[transition-state theory on RPBE] single Cu adatom at a close-packed step of fcc Co(100) (remark: the same calculation in r2SCAN+rVV10 missed its lab check on barriers; the prefactor is assumed, and may be tenfold off): rate per path of descending the step by exchange (25 °C) = 0.0027 s⁻¹, rate per path of descending the step by exchange (100 °C) = 2.8 s⁻¹, rate per path of descending the step by exchange (250 °C) = 7700 s⁻¹, rate per path of descending the step by exchange (400 °C) = 620000 s⁻¹
[transition-state theory on RPBE with r2SCAN+rVV10's prefactor] single Cu adatom at a close-packed Cu(100) step with Al occupying half of the edge sites in alternation (remark: the same calculation in r2SCAN+rVV10 missed its lab check on barriers; the added element's arrangement is assumed; the prefactor is assumed, and may be tenfold off): rate per path of descending the step by exchange (25 °C) = 2900 s⁻¹, rate per path of descending the step by exchange (100 °C) = 200000 s⁻¹, rate per path of descending the step by exchange (250 °C) = 2.4e+07 s⁻¹, rate per path of descending the step by exchange (400 °C) = 3.4e+08 s⁻¹
[transition-state theory on r2SCAN+rVV10] single Al adatom at a close-packed step on Al(100) (remark: this method missed its lab check on barriers; the prefactor is assumed, and may be tenfold off): rate per path of descending the step by exchange (25 °C) = 250000 s⁻¹, rate per path of descending the step by exchange (100 °C) = 8.1e+06 s⁻¹, rate per path of descending the step by exchange (250 °C) = 4.3e+08 s⁻¹, rate per path of descending the step by exchange (400 °C) = 3.9e+09 s⁻¹
[transition-state theory on r2SCAN+rVV10 with PBEsol's prefactor] a single Rh adatom at an A step (with a square microfacet), with Bi in every second site of its edge, of Rh(111) (remark: this method missed its lab check on barriers; the adatom is metastable, as it's lower once it enters or rearranges the surface; the slab's magnetism may be an artefact; the added element's arrangement is assumed; the prefactor is assumed, and may be tenfold off): rate per path of descending the step by exchange (25 °C) = 33000 s⁻¹, rate per path of descending the step by exchange (100 °C) = 1.2e+06 s⁻¹, rate per path of descending the step by exchange (250 °C) = 7.1e+07 s⁻¹, rate per path of descending the step by exchange (400 °C) = 6.8e+08 s⁻¹
[transition-state theory on r2SCAN+rVV10 with PBEsol's prefactor] Ru monomer at a triangular-microfacet B step of Ru(0001) with every third edge atom replaced by In (remark: this method missed its lab check on barriers; the adatom is metastable, as it's lower once it enters or rearranges the surface; functionals disagree on its spin; the slab's magnetism may be an artefact; the added element's arrangement is assumed; the prefactor is assumed, and may be tenfold off): rate per path of descending the step by exchange (25 °C) = 6.1e+06 s⁻¹, rate per path of descending the step by exchange (100 °C) = 8.7e+07 s⁻¹, rate per path of descending the step by exchange (250 °C) = 1.8e+09 s⁻¹, rate per path of descending the step by exchange (400 °C) = 9.7e+09 s⁻¹
[transition-state theory on r2SCAN+rVV10 with PBEsol's prefactor] isolated Ir adatom at an Ni-alloyed A-type step edge on Ir(111) (Ni in alternate edge sites) (remark: this method missed its lab check on barriers; the adatom is metastable, as it's lower once it enters or rearranges the surface; the slab's magnetism may be an artefact; the added element's arrangement is assumed; the prefactor is assumed, and may be tenfold off; only a scale, as the barrier is under 3 kT): rate per path of descending the step by exchange (25 °C) = 9.1e+11 s⁻¹, rate per path of descending the step by exchange (100 °C) = 1.2e+12 s⁻¹, rate per path of descending the step by exchange (250 °C) = 1.5e+12 s⁻¹, rate per path of descending the step by exchange (400 °C) = 1.8e+12 s⁻¹
[transition-state theory on RPBE] Ti monomer at an A step (square microfacet) on Ni(111) (remark: the same calculation in r2SCAN+rVV10 missed its lab check on barriers; the prefactor is assumed, and may be tenfold off; only a scale, as the barrier is under 3 kT): rate per path of descending the step by exchange (400 °C) = 2.3e+11 s⁻¹
[transition-state theory on r2SCAN+rVV10] isolated gold adatom at an A step on Au(111) (remark: this method missed its lab check on barriers; the prefactor is assumed, and may be tenfold off): rate per path of descending the step by exchange (25 °C) = 3.8e+08 s⁻¹, rate per path of descending the step by exchange (100 °C) = 1.9e+09 s⁻¹, rate per path of descending the step by exchange (250 °C) = 1.2e+10 s⁻¹, rate per path of descending the step by exchange (400 °C) = 3.5e+10 s⁻¹
[transition-state theory on PBEsol with r2SCAN+rVV10's prefactor] single Mo adatom at a close-packed Mo(110) step with In occupying half of the edge sites in alternation (remark: the same calculation in r2SCAN+rVV10 missed its lab check on barriers; the adatom is metastable, as it's lower once it enters or rearranges the surface; the added element's arrangement is assumed; the prefactor is assumed, and may be tenfold off): rate per path of descending the step by exchange (25 °C) = 42 s⁻¹, rate per path of descending the step by exchange (100 °C) = 5800 s⁻¹, rate per path of descending the step by exchange (250 °C) = 1.6e+06 s⁻¹, rate per path of descending the step by exchange (400 °C) = 3.6e+07 s⁻¹
[transition-state theory on PBEsol] a single Rh adatom at a close-packed step of Ta(110) (remark: the same calculation in r2SCAN+rVV10 missed its lab check on barriers; the prefactor is assumed, and may be tenfold off): rate per path of descending the step by exchange (25 °C) = 0.0026 s⁻¹, rate per path of descending the step by exchange (100 °C) = 2.4 s⁻¹, rate per path of descending the step by exchange (250 °C) = 5800 s⁻¹, rate per path of descending the step by exchange (400 °C) = 440000 s⁻¹
[transition-state theory on RPBE with PBEsol's prefactor] a single Mo adatom at a B step (with a triangular microfacet) of Pt(111) (remark: the same calculation in r2SCAN+rVV10 missed its lab check on barriers; the adatom is metastable, as it's lower once it enters or rearranges the surface; the program warned about an electronic state; the prefactor is assumed, and may be tenfold off): rate per path of descending the step by exchange (25 °C) = 4e+08 s⁻¹, rate per path of descending the step by exchange (100 °C) = 2.7e+09 s⁻¹, rate per path of descending the step by exchange (250 °C) = 2.3e+10 s⁻¹, rate per path of descending the step by exchange (400 °C) = 7.8e+10 s⁻¹